Relaxed structures from a DFT study of randomly placed Ge atoms on Ir sites in Ir (Fm-3m); 12.0 per 100 lattice sites

They can include metastable forms, forms that only their symmetry keeps from distorting, and reference structures, such as a clean host or a free molecule. Many lattices were held, and may come from another functional. Learned potentials proposed many of the starting structures, and made any amorphous part.

A periodic cell (25 Ge and 183 Ir atoms), relaxed in PBEsol with the lattice free:
208
Lattice="3.8683 -9.6447 9.5987 3.8238 -7.7071 -11.4918 13.4174 5.762 0.0236" pbc="T T T"
Ir 5.737 -7.656 -9.62
Ir 11.52 -5.817 -9.579
Ir 13.528 -3.939 -9.562
Ir 17.221 -3.869 -9.583
Ir 15.287 -1.96 -9.586
Ge 7.76 -5.838 -9.518
Ir 9.81 -3.683 -9.543
Ge 5.704 -9.638 -7.855
Ir 5.785 -5.718 -7.775
Ir 3.798 -7.68 -7.695
Ir 11.492 -7.708 -7.661
Ir 9.584 -5.793 -7.667
Ir 13.347 -2 -7.685
Ir 15.301 -0.033 -7.657
Ir 9.569 -9.63 -7.636
Ir 7.561 -7.813 -7.552
Ir 13.425 -5.804 -7.639
Ir 17.234 -5.836 -7.646
Ge 11.511 -3.976 -7.604
Ir 15.35 -3.873 -7.613
Ir 7.718 -3.839 -7.627
Ir 11.508 -9.625 -5.751
Ge 5.735 -7.755 -5.777
Ir 7.661 -5.777 -5.789
Ir 17.345 -3.877 -5.803
Ir 5.723 -3.834 -5.804
Ge 15.335 1.869 -5.757
Ir 9.603 -11.587 -5.708
Ir 7.744 -9.715 -5.7
Ir 9.578 -7.725 -5.731
Ir 13.426 -7.705 -5.729
Ir 17.254 -7.724 -5.687
Ir 3.94 -5.827 -5.737
Ir 11.511 -5.831 -5.698
Ir 15.357 -5.813 -5.724
Ir 13.451 -3.88 -5.714
Ir 9.607 -3.846 -5.723
Ir 7.635 -1.965 -5.698
Ir 11.49 -1.934 -5.692
Ir 15.345 -1.929 -5.729
Ir 13.412 -0.049 -5.746
Ge 5.776 -11.62 -5.644
Ir 15.377 -11.574 -3.902
Ir 7.658 -7.682 -3.882
Ir 3.749 -3.815 -3.898
Ir 7.738 -0.016 -3.927
Ir 9.645 -13.496 -3.759
Ir 7.72 -11.576 -3.793
Ir 11.516 -11.54 -3.813
Ir 5.783 -9.644 -3.795
Ir 9.602 -9.626 -3.805
Ir 13.434 -9.648 -3.817
Ir 3.843 -7.739 -3.819
Ir 11.516 -7.72 -3.795
Ir 15.333 -7.711 -3.816
Ir 19.191 -7.73 -3.778
Ge 5.734 -5.809 -3.824
Ir 9.559 -5.79 -3.832
Ir 13.423 -5.786 -3.811
Ir 17.269 -5.787 -3.81
Ir 7.49 -3.935 -3.819
Ir 11.509 -3.854 -3.835
Ir 15.359 -3.87 -3.816
Ir 5.725 -1.906 -3.849
Ir 13.416 -1.948 -3.804
Ir 11.525 -0.048 -3.806
Ir 15.351 -0.03 -3.821
Ir 13.453 1.909 -3.834
Ir 17.278 -9.646 -3.734
Ir 9.462 -2.077 -3.643
Ir 3.895 -5.719 -1.988
Ge 7.553 -1.843 -1.971
Ge 9.633 0.084 -1.972
Ir 9.558 -15.438 -1.936
Ge 15.343 -13.615 -1.94
Ir 7.691 -13.467 -1.884
Ir 5.751 -11.563 -1.898
Ir 9.651 -11.564 -1.896
Ir 13.372 -11.516 -1.908
Ge 19.132 -9.703 -1.885
Ge 7.7 -9.641 -1.895
Ir 11.487 -9.62 -1.896
Ir 15.333 -9.594 -1.903
Ir 5.759 -7.742 -1.885
Ir 9.608 -7.717 -1.892
Ir 13.444 -7.731 -1.883
Ir 17.222 -7.683 -1.886
Ir 7.684 -5.863 -1.885
Ir 11.542 -5.794 -1.893
Ge 15.337 -5.777 -1.884
Ge 9.656 -3.998 -1.947
Ir 1.933 -3.883 -1.92
Ir 13.432 -3.882 -1.889
Ir 17.264 -3.874 -1.896
Ir 15.344 -1.969 -1.88
Ir 3.835 -1.944 -1.912
Ir 5.715 0.001 -1.904
Ir 13.444 -0.038 -1.889
Ir 11.542 1.882 -1.91
Ir 13.41 3.807 -1.864
Ir 17.03 -11.683 -1.831
Ge 5.675 -3.874 -1.822
Ir 11.363 -1.916 -1.767
Ir 11.489 -13.6 -1.735
Ir 7.806 -3.741 -0.165
Ir 7.785 -0.087 -0.104
Ir 7.677 -15.44 -0.008
Ir 11.571 -11.557 0.034
Ir 7.65 -11.543 0.007
Ir 9.593 -9.66 0.049
Ir 17.326 -9.631 0.011
Ge 3.867 -7.663 0.006
Ir 7.675 -7.716 0.027
Ir 11.513 -7.705 0.041
Ir 15.33 -7.745 0.049
Ir 19.199 -7.704 0.031
Ir 5.789 -5.81 0.016
Ir 13.442 -5.812 0.039
Ir 17.252 -5.802 0.047
Ir 3.812 -3.877 0.037
Ir 13.439 -1.956 0.021
Ir 1.925 -1.936 0.004
Ir 5.761 -1.94 0.017
Ir 15.361 -0.057 0.009
Ir 0.005 -0.012 -0.016
Ir 3.845 -0.019 -0.007
Ir 9.629 1.832 0.013
Ir 5.753 1.921 0.007
Ir 13.452 1.891 0.044
Ge 11.475 3.874 0.001
Ge 9.523 -13.398 0.053
Ge 15.361 -11.417 0.059
Ir 5.716 -9.633 0.055
Ir 13.431 -9.628 0.059
Ir 9.612 -5.811 0.053
Ir 11.595 -3.905 0.062
Ir 15.345 -3.852 0.066
Ir 11.603 -0.009 0.077
Ge 9.671 -1.953 0.198
Ir 9.601 -11.582 1.919
Ir 5.764 -11.546 1.933
Ir 7.694 -9.639 1.933
Ir 11.5 -9.633 1.94
Ir 5.767 -7.719 1.943
Ir 17.284 -7.73 1.937
Ir 3.85 -5.773 1.942
Ir 7.682 -5.771 1.923
Ir 1.936 -3.872 1.939
Ir 5.771 -3.858 1.908
Ir 9.593 -3.859 1.933
Ir 3.855 -1.926 1.912
Ir 7.651 -1.941 1.939
Ir 5.771 -0.013 1.91
Ir 9.604 -0.007 1.93
Ir 11.536 1.879 1.942
Ir 7.641 -13.516 1.963
Ir 13.376 -11.517 2.028
Ir 15.365 -9.639 1.978
Ir 9.596 -7.723 1.969
Ir 13.438 -7.713 1.964
Ir 11.497 -5.794 1.976
Ir 15.354 -5.814 1.952
Ir 13.439 -3.894 1.981
Ir 17.251 -3.877 1.973
Ir 11.557 -1.95 1.967
Ir 15.36 -1.946 1.975
Ir 13.469 -0.017 1.953
Ir 7.658 -11.555 3.837
Ir 5.756 -9.653 3.833
Ir 7.66 -7.695 3.847
Ir 11.511 -7.711 3.843
Ir 5.787 -5.784 3.84
Ir 7.687 -3.884 3.819
Ir 11.497 -3.852 3.837
Ir 15.37 -3.87 3.85
Ir 9.588 -1.937 3.847
Ge 13.475 -9.666 3.862
Ir 9.599 -9.628 3.853
Ir 3.867 -7.687 3.851
Ir 15.374 -7.722 3.885
Ir 9.639 -5.824 3.92
Ir 13.413 -5.758 3.932
Ir 17.264 -5.811 3.877
Ir 3.855 -3.855 3.854
Ir 13.449 -1.959 3.912
Ir 11.534 -0.05 3.858
Ir 15.356 -0.016 3.878
Ir 5.755 -11.541 5.794
Ir 7.659 -9.653 5.774
Ge 9.529 -7.809 5.755
Ir 5.79 -7.717 5.771
Ir 13.466 -7.727 5.788
Ir 15.382 -5.854 5.797
Ir 3.907 -5.796 5.777
Ir 7.682 -5.76 5.779
Ge 11.514 -5.794 5.822
Ir 9.582 -3.858 5.767
Ge 17.263 -3.867 5.807
Ge 13.533 -3.787 5.824
Ir 11.489 -1.931 5.756
Ir 15.381 -1.872 5.797
Ir 11.438 -7.695 7.6
Ir 15.375 -3.876 7.643
Ir 5.758 -9.651 7.686
Ir 3.864 -7.704 7.691
Ir 7.69 -7.711 7.708
Ir 13.504 -5.86 7.751
Ir 9.549 -5.75 7.752

A periodic cell (25 Ge and 183 Ir atoms), relaxed in PBEsol with the lattice free:
208
Lattice="3.8238 -7.6819 -11.5458 -11.5312 3.8287 -7.7091 7.6832 11.5169 -3.8328" pbc="T T T"
Ir -1.948 3.838 -21.156
Ir 0.021 5.723 -21.146
Ir -5.777 -1.94 -19.27
Ir -1.979 1.89 -19.274
Ir -3.864 3.835 -19.256
Ir -3.872 -0.02 -19.243
Ir -0.02 3.85 -19.244
Ir -1.923 5.731 -19.232
Ir 1.929 5.743 -19.225
Ir -0.007 7.661 -19.232
Ge -0.153 1.896 -17.464
Ir -7.75 -2.003 -17.378
Ir -5.79 -3.862 -17.303
Ir -3.886 -1.923 -17.344
Ir -5.802 -0.023 -17.339
Ir -1.956 -0.037 -17.337
Ir -3.857 1.898 -17.307
Ir 3.86 1.929 -17.312
Ir -1.966 3.833 -17.327
Ir 5.712 3.889 -17.306
Ir -0.008 5.738 -17.32
Ge 3.795 5.708 -17.336
Ir -3.878 5.778 -17.311
Ir 1.919 7.642 -17.3
Ir -1.934 7.672 -17.336
Ir -0.015 9.588 -17.305
Ir 1.705 3.59 -17.142
Ir 0.169 0.161 -15.631
Ir -3.855 -3.833 -15.422
Ir -0.054 -3.831 -15.392
Ir -5.789 -1.929 -15.42
Ir -1.935 -1.906 -15.415
Ir 1.892 -1.944 -15.4
Ir -7.692 -0.021 -15.439
Ir -3.863 -0.03 -15.414
Ir 3.847 0.042 -15.387
Ir -5.778 1.894 -15.399
Ir -1.953 1.918 -15.43
Ir 5.747 1.941 -15.369
Ir -3.85 3.825 -15.391
Ir 3.818 3.861 -15.378
Ir 7.662 3.883 -15.355
Ir 1.912 5.729 -15.42
Ir -5.741 5.757 -15.377
Ir -1.945 5.765 -15.393
Ir 5.739 5.779 -15.352
Ir 0.003 7.643 -15.386
Ir -3.842 7.701 -15.389
Ir 3.808 7.704 -15.384
Ir -1.941 9.58 -15.422
Ir 1.887 9.582 -15.403
Ge 2.005 1.901 -15.258
Ge -0.105 3.954 -15.305
Ge -0.053 -1.908 -13.558
Ir -0.051 -5.758 -13.468
Ir -1.987 -3.875 -13.498
Ir 1.864 -3.854 -13.479
Ir -3.87 -1.942 -13.508
Ge 3.82 -1.901 -13.474
Ir 7.652 -1.919 -13.468
Ir 1.904 -0.065 -13.486
Ir -9.581 -0.005 -13.498
Ir -5.791 -0.025 -13.493
Ir -1.968 -0.026 -13.516
Ir -7.692 1.902 -13.482
Ir -3.877 1.895 -13.5
Ir -0.06 1.873 -13.509
Ir -5.79 3.832 -13.494
Ir 1.889 3.872 -13.473
Ir -3.857 5.777 -13.508
Ir 3.771 5.753 -13.482
Ir -5.751 7.691 -13.453
Ir -1.916 7.693 -13.47
Ir 5.718 7.718 -13.504
Ir -3.843 9.587 -13.465
Ir -0.032 9.599 -13.489
Ir 5.745 0.006 -13.427
Ir 3.882 1.921 -13.448
Ir 7.647 1.932 -13.444
Ir -1.944 3.813 -13.441
Ir 5.739 3.858 -13.424
Ge 9.493 3.874 -13.407
Ir -0.014 5.79 -13.407
Ir 7.609 5.847 -13.425
Ge 1.93 7.644 -13.405
Ir 3.786 9.545 -13.442
Ir -1.919 11.508 -13.449
Ir -0.07 -0.101 -11.664
Ir 1.865 -5.691 -11.557
Ir -0.046 -3.813 -11.562
Ir 3.814 -3.841 -11.573
Ir -1.986 -1.944 -11.561
Ir -3.872 -0.021 -11.582
Ir -9.617 1.911 -11.563
Ir -5.77 1.905 -11.561
Ir -1.976 1.87 -11.61
Ge 2.005 1.912 -11.623
Ir -7.69 3.826 -11.562
Ir -3.886 3.857 -11.606
Ir -5.789 5.744 -11.565
Ir -1.926 5.738 -11.581
Ir 1.9 9.605 -11.552
Ir 1.93 -1.913 -11.504
Ir 5.768 -1.925 -11.519
Ir -7.698 -0.013 -11.549
Ir 3.857 0.011 -11.516
Ir 5.758 1.947 -11.494
Ir 0.067 3.616 -11.472
Ir 7.711 3.827 -11.531
Ir 3.779 3.851 -11.487
Ir 1.89 5.748 -11.468
Ge 5.679 5.682 -11.51
Ir 9.599 5.758 -11.526
Ir 4.009 7.623 -11.502
Ir -3.839 7.652 -11.533
Ir -0.04 7.707 -11.54
Ge 7.772 7.747 -11.531
Ir -5.745 9.597 -11.511
Ir -1.941 9.608 -11.537
Ir -3.857 11.516 -11.526
Ir 0.016 11.494 -11.535
Ir -1.919 13.375 -11.532
Ir -0.003 -1.875 -9.661
Ir -5.782 -0.025 -9.661
Ir 1.804 0.121 -9.744
Ge -0.117 1.788 -9.699
Ir -2.07 3.816 -9.71
Ir -3.854 5.743 -9.653
Ge -0.13 5.693 -9.73
Ir 7.611 5.797 -9.728
Ir 1.917 -3.816 -9.623
Ir 3.839 -1.912 -9.634
Ir -1.984 -0.037 -9.628
Ir 5.767 0.004 -9.606
Ir -7.69 1.923 -9.627
Ge -3.837 1.872 -9.614
Ir 3.833 1.944 -9.573
Ir -9.645 3.779 -9.628
Ir -5.769 3.825 -9.648
Ir 5.732 3.84 -9.583
Ir -7.693 5.734 -9.622
Ir -5.775 7.645 -9.631
Ir -1.942 7.705 -9.617
Ge 2.041 7.7 -9.643
Ir -3.838 9.599 -9.593
Ir -0.031 9.597 -9.625
Ir 3.795 9.584 -9.607
Ir -1.902 11.502 -9.584
Ir 1.91 11.494 -9.597
Ir -0.001 13.438 -9.621
Ir 3.811 5.802 -9.511
Ir 1.829 3.956 -9.429
Ir 5.799 7.797 -9.373
Ir 0.162 7.57 -7.887
Ir -1.752 1.981 -7.78
Ge -11.453 3.775 -7.809
Ir -1.888 5.668 -7.763
Ge 7.794 7.599 -7.764
Ir -1.88 -1.951 -7.688
Ir 1.971 -1.864 -7.728
Ir -3.844 -0.082 -7.706
Ir 0.027 0.009 -7.686
Ge 3.813 0.005 -7.726
Ir -5.735 1.858 -7.715
Ge -7.69 3.805 -7.716
Ir -3.834 3.817 -7.714
Ir 3.848 3.827 -7.672
Ir -5.756 5.745 -7.706
Ir 5.771 5.749 -7.654
Ir -3.863 7.633 -7.749
Ir 1.93 9.617 -7.655
Ge 5.691 9.749 -7.727
Ir -0.039 11.478 -7.655
Ir 3.834 11.522 -7.673
Ir 1.985 1.926 -7.64
Ir -1.911 9.482 -7.618
Ge 0.032 3.835 -7.539
Ir 2.033 5.761 -7.532
Ir 3.921 7.729 -7.538
Ir 0.045 -1.862 -5.853
Ge -1.794 7.532 -5.919
Ir 7.514 9.393 -5.946
Ir 1.927 0.001 -5.752
Ir -1.929 0.051 -5.828
Ge -3.831 1.922 -5.795
Ir -5.787 3.838 -5.811
Ir -1.956 3.841 -5.752
Ir -3.864 5.735 -5.805
Ir 0.003 1.889 -5.734
Ir 3.87 1.94 -5.735
Ir 1.949 3.813 -5.689
Ir 3.869 5.724 -5.689
Ir 0.023 5.756 -5.745
Ir 1.931 7.698 -5.744
Ir 3.789 9.655 -5.681
Ir 5.751 11.543 -5.715
Ge 5.684 7.662 -5.609
Ir -5.777 1.911 -3.912
Ir -0.016 3.855 -3.852
Ir -0.029 -0.032 -3.841
Ir -1.927 1.909 -3.841
Ge 1.908 1.902 -3.82
Ir 3.871 3.851 -3.798
Ir 1.93 5.765 -3.815
Ir 3.834 7.702 -3.81
Ir 5.818 9.71 -3.753
Ir 0.001 1.943 -1.935
Ir 1.931 3.839 -1.896

A periodic cell (25 Ge and 183 Ir atoms), relaxed in PBEsol with the lattice free:
208
Lattice="0.003 11.5312 -7.6685 -0.0317 -7.7072 -11.5321 -15.3627 -0.0224 -0.0274" pbc="T T T"
Ir -3.818 3.818 -19.204
Ir -1.831 3.783 -17.355
Ir -13.399 3.9 -17.35
Ir -11.594 1.897 -17.345
Ir -7.711 1.864 -17.262
Ir -3.851 1.908 -17.294
Ir -9.61 3.75 -17.326
Ir -5.774 3.84 -17.256
Ge -15.367 1.776 -17.218
Ir -9.692 5.661 -15.455
Ir -5.784 -1.951 -15.369
Ir -7.703 -0.064 -15.388
Ir -11.543 -0.012 -15.417
Ir -3.872 -0.038 -15.379
Ir -0.04 -0.033 -15.359
Ir -13.446 1.9 -15.368
Ir -9.65 1.899 -15.37
Ir -5.78 1.898 -15.375
Ir -1.967 1.912 -15.35
Ir -15.361 3.81 -15.409
Ir -11.554 3.764 -15.352
Ir -7.724 3.809 -15.384
Ir -3.855 3.829 -15.386
Ir -13.481 5.744 -15.364
Ir -1.929 5.722 -15.374
Ir -5.87 5.793 -15.317
Ge -11.563 -1.844 -13.581
Ir -9.479 7.483 -13.592
Ir -13.618 -3.91 -13.544
Ir -5.771 -3.853 -13.48
Ir -1.961 -3.831 -13.466
Ir -15.372 -1.93 -13.471
Ir -3.849 -1.926 -13.458
Ir -13.472 0.007 -13.479
Ir -9.614 -0.013 -13.469
Ir -5.771 -0.023 -13.461
Ir -1.944 0.005 -13.469
Ir -11.528 1.872 -13.454
Ge -7.718 1.914 -13.478
Ir -3.852 1.885 -13.455
Ir -0.04 1.919 -13.458
Ir -13.461 3.798 -13.466
Ir -5.7 3.805 -13.456
Ir -1.94 3.83 -13.456
Ir -15.374 5.735 -13.454
Ir -11.567 5.731 -13.506
Ir -3.831 5.736 -13.454
Ir -9.685 -3.804 -13.428
Ir -7.727 -1.956 -13.446
Ir -9.651 3.881 -13.412
Ge -7.624 5.664 -13.424
Ir -5.678 7.667 -13.42
Ge -13.566 -5.796 -11.596
Ge -11.459 -3.791 -11.552
Ir -13.403 -1.987 -11.61
Ir -7.677 -0.013 -11.559
Ir -7.661 3.786 -11.56
Ir -11.513 7.633 -11.574
Ir -15.354 7.654 -11.576
Ir -7.698 7.837 -11.601
Ir -9.732 -5.802 -11.498
Ir -5.768 -5.823 -11.531
Ge -7.699 -3.876 -11.521
Ir -3.895 -3.86 -11.549
Ir -0.026 -3.721 -11.494
Ir -9.584 -1.881 -11.505
Ir -5.782 -1.929 -11.537
Ge -1.946 -1.937 -11.52
Ir -15.354 -0.02 -11.547
Ir -11.548 -0.013 -11.531
Ir -3.853 -0.021 -11.533
Ir -13.464 1.883 -11.532
Ir -9.657 1.929 -11.548
Ir -5.719 1.892 -11.514
Ir -1.929 1.892 -11.526
Ir -15.37 3.809 -11.537
Ir -11.578 3.801 -11.525
Ir -3.862 3.82 -11.523
Ir -13.462 5.726 -11.54
Ir -5.795 5.751 -11.548
Ir -1.939 5.753 -11.538
Ir -3.844 7.634 -11.504
Ge -2.097 -5.706 -11.44
Ge -9.695 5.745 -11.434
Ir -13.31 -3.993 -9.755
Ir -7.735 -5.821 -9.668
Ge -7.763 1.923 -9.684
Ir -15.348 -5.772 -9.578
Ir -3.889 -5.79 -9.592
Ir -5.741 -3.868 -9.63
Ir -1.926 -3.859 -9.577
Ir -9.575 -3.822 -9.615
Ir -3.846 -1.951 -9.618
Ir -15.332 -1.946 -9.596
Ir -11.518 -1.934 -9.626
Ir -7.672 -1.854 -9.591
Ir -13.447 -0.034 -9.612
Ir -9.637 -0.014 -9.613
Ir -5.74 -0.044 -9.625
Ir -1.915 -0.028 -9.595
Ir -11.545 1.912 -9.603
Ir -3.825 1.891 -9.6
Ir -0.015 1.901 -9.585
Ir -13.498 3.85 -9.582
Ir -9.624 3.802 -9.607
Ir -5.803 3.785 -9.577
Ir -1.942 3.83 -9.625
Ir -11.562 5.75 -9.611
Ir -7.698 5.743 -9.64
Ir -3.856 5.724 -9.602
Ir -0.026 5.754 -9.637
Ir -9.613 7.647 -9.566
Ir -1.952 7.646 -9.61
Ir -13.443 7.685 -9.642
Ir -5.805 7.658 -9.647
Ir -0.034 9.523 -9.608
Ir -11.561 9.616 -9.615
Ir -7.714 9.644 -9.65
Ir -3.87 9.575 -9.597
Ge -11.487 -5.86 -9.516
Ge -7.714 -3.889 -7.883
Ir -7.65 0.106 -7.77
Ge -0.074 11.374 -7.753
Ir -15.376 -3.873 -7.725
Ir -3.865 -3.857 -7.688
Ir -11.503 -3.839 -7.689
Ir -13.446 -1.971 -7.728
Ir -9.597 -1.908 -7.665
Ir -5.822 -1.949 -7.656
Ir -1.914 -1.926 -7.686
Ir -15.37 -0.01 -7.684
Ir -11.479 -0.018 -7.683
Ir -3.852 -0.038 -7.691
Ir -13.437 1.89 -7.689
Ir -9.608 1.917 -7.658
Ir -1.959 1.898 -7.684
Ir -11.54 3.823 -7.699
Ir -3.827 3.838 -7.682
Ir -7.716 3.894 -7.693
Ge -13.378 5.824 -7.696
Ir -9.64 5.763 -7.689
Ir -5.764 5.751 -7.696
Ir -1.922 5.751 -7.692
Ir -0.02 7.627 -7.704
Ir -11.534 7.692 -7.713
Ir -7.689 7.67 -7.709
Ir -3.853 7.657 -7.69
Ir -13.538 9.649 -7.65
Ir -9.589 9.616 -7.721
Ge -5.791 9.589 -7.689
Ir -1.996 9.572 -7.717
Ir -11.52 11.467 -7.724
Ir -7.644 11.492 -7.701
Ge -5.685 1.907 -7.606
Ge -0.081 3.735 -7.64
Ir -13.396 -0.084 -5.854
Ir -13.428 -3.865 -5.806
Ir -1.948 -3.869 -5.797
Ir -11.485 -1.964 -5.796
Ge -7.632 -1.948 -5.848
Ir -3.846 -1.937 -5.779
Ir -0.013 -1.948 -5.775
Ir -1.95 -0.015 -5.783
Ir -11.516 1.871 -5.789
Ir -7.646 1.951 -5.846
Ir -13.444 3.833 -5.803
Ir -9.631 3.851 -5.786
Ir -0.004 5.743 -5.8
Ir -7.666 5.756 -5.776
Ir -3.854 5.761 -5.78
Ir -13.418 7.666 -5.765
Ge -9.608 7.71 -5.78
Ir -5.758 7.692 -5.767
Ir -1.92 7.673 -5.759
Ir -5.76 -0.06 -5.728
Ir -3.838 1.918 -5.739
Ir -5.751 3.849 -5.742
Ir -1.929 3.79 -5.747
Ir -11.523 5.737 -5.728
Ir -9.403 -0.105 -5.553
Ir -15.281 1.803 -5.613
Ir -13.447 -1.963 -3.906
Ir -1.95 -1.969 -3.866
Ir -11.563 -0.052 -3.885
Ir -3.86 -0.015 -3.865
Ir -5.785 1.922 -3.861
Ge -13.38 1.958 -3.87
Ir -0.051 3.874 -3.859
Ir -9.574 5.741 -3.858
Ir -13.471 5.75 -3.886
Ir -1.936 5.764 -3.86
Ge -9.748 -2.014 -3.791
Ir -5.711 -1.943 -3.814
Ge -0.085 -0.081 -3.821
Ir -1.897 1.908 -3.791
Ge -9.715 2.003 -3.78
Ir -11.558 3.821 -3.837
Ir -7.708 3.824 -3.832
Ir -3.834 3.847 -3.836
Ge -7.558 0.059 -3.75
Ir -13.557 0.033 -2.149
Ir -1.988 -0.067 -2.006
Ir -9.619 0.078 -1.964
Ir -5.72 0.013 -1.907
Ir -3.837 1.919 -1.945
Ir -7.678 1.951 -1.863
Ir -11.635 1.962 -1.77
Ir -0.174 1.867 -1.545
